Computed values

We ran r²SCAN+rVV10 on ZrNi$_3$(10$\bar{1}$0) deposited on Cu(111), coincidence cell 2 and found that its work per unit area to separate the interface into two free surfaces is 4.03 J/m^2, its minimum interfacial distance is 2.39 Å and its Φ(film) − Φ(substrate) is -0.0542 eV.
When GdAlO$_3$(001) deposited on K$_2$Se(110), coincidence cell 2 is calculated with r²SCAN+rVV10, the work per unit area to separate the interface into two free surfaces is 0.886 J/m^2, the minimum interfacial distance is 2.54 Å and the interface dipole potential step ΔV is 1.81 eV.
We ran r²SCAN+rVV10 on the SnO$_2$(110)/Pd(001) interface (remark: this method failed a lab check: a work of adhesion's change between two substrates) and found that its reversible work per unit area to separate the interface into two free surfaces is 1.71 J/m^2, its effective work of adhesion min(W$_{sep}$, 2γ_metal) is 1.71 J/m^2 and its equilibrium contact angle is 101 °.
We ran r²SCAN+rVV10 on Fe(110) deposited on RuSi(110) (remark: this method failed a lab check: work of separation) and found that its work per unit area to separate the interface into two free surfaces is 4.52 J/m^2.
When Zr$_3$GeO$_8$(101) deposited on hexagonal GaN(11$\bar{2}$0), coincidence cell 2 is calculated with r²SCAN+rVV10, the work per unit area to separate the interface into two free surfaces is 1.97 J/m^2, the minimum interfacial distance is 1.88 Å and the interface dipole potential step ΔV is 0.118 eV.
We ran r²SCAN+rVV10 on YIr$_2$(110) deposited on ScAlO$_3$(001) (remark: this method failed a lab check: work of separation) and found that its work per unit area to separate the interface into two free surfaces is 2.02 J/m^2.
When ThN(100) deposited on Co$_2$MnSn(100), coincidence cell 2 is calculated with r²SCAN+rVV10, the work per unit area to separate the interface into two free surfaces is 3.10 J/m^2, the minimum interfacial distance is 1.99 Å and the Φ(film) − Φ(substrate) is -1.95 eV.
When TbPO$_4$(110) deposited on BaSnO$_3$(100) is calculated with r²SCAN+rVV10, the work per unit area to separate the interface into two free surfaces is 0.986 J/m^2, the minimum interfacial distance is 2.09 Å and the interface dipole potential step ΔV is 1.03 eV.
We ran r²SCAN+rVV10 on P63/mmc MoS2(0001) on Fd-3m Ge(111) and found that its work per unit area to separate the interface into two free surfaces is 0.445 J/m^2, its minimum interfacial distance is 2.81 Å and its interface dipole potential step ΔV is 0.191 eV.
We ran r²SCAN+rVV10 on Ni$_2$Si(101) deposited on Ba$_4$As$_2$O(110) (remark: this method failed a lab check: work of separation) and found that its work per unit area to separate the interface into two free surfaces is 1.28 J/m^2.
We ran r²SCAN+rVV10 on Fm-3m MgSe(100) on R-3m NaRhO2(10-14) and found that its work per unit area to separate the interface into two free surfaces is 0.935 J/m^2, its minimum interfacial distance is 2.03 Å and its interface dipole potential step ΔV is 0.362 eV.
We ran r²SCAN+rVV10 on MgSe$_2$(110) deposited on RbI(110) and found that its work per unit area to separate the interface into two free surfaces is 0.438 J/m^2, its minimum interfacial distance is 2.89 Å and its interface dipole potential step ΔV is 1.43 eV.
We ran r²SCAN+rVV10 on the corundum-type Ga$_2$O$_3$(0001)/W(110) interface (remark: this method failed a lab check: a work of adhesion's change between two substrates) and found that its reversible work per unit area to separate the interface into two free surfaces is 1.69 J/m^2, its effective work of adhesion min(W$_{sep}$, 2γ_metal) is 1.69 J/m^2 and its equilibrium contact angle is 125 °.
When cubic GaN(100) deposited on Ba$_2$PbO$_4$(001) is calculated with r²SCAN+rVV10, the work per unit area to separate the interface into two free surfaces is 2.72 J/m^2, the minimum interfacial distance is 1.82 Å and the interface dipole potential step ΔV is 1.61 eV.
When TiSi$_2$(010) (Cmcm) deposited on Pd$_7$Se$_4$(010) is calculated with r²SCAN+rVV10, the work per unit area to separate the interface into two free surfaces is 3.14 J/m^2, the minimum interfacial distance is 2.25 Å and the Φ(film) − Φ(substrate) is -1.14 eV.
We ran r²SCAN+rVV10 on SrO(100) deposited on Sc$_2$S$_3$(001) and found that its work per unit area to separate the interface into two free surfaces is 0.961 J/m^2, its minimum interfacial distance is 2.00 Å and its interface dipole potential step ΔV is -2.44 eV.